First-principles data

Calculations on CO on clean InAs(110) (coverage 0.64 per nm², intact) with r2SCAN+rVV10 yield a shortest adsorbate–surface C–In distance of 2.59 Å and a largest Δd(C-O) on adsorption of -0.003 Å.